Calculated properties

Within HSE06, GeN2S2O8F6 (P21/c) is found to have a calculated bandgap energy of 3.80 eV.

Within HSE06, Be4HgTe4 (R3m) is found to have a calculated bandgap energy of 1.37 eV.